Within r²SCAN+rVV10, B3-type Al0.75Sc0.25N with Lu at 12.5% cation-site occupancy (stress-free, one quasi-random Al30Sc12Lu6N48 cell) (remark: not checked against measurements) is found to have an energy relative to the wurtzite phase of 123.5 meV per formula unit.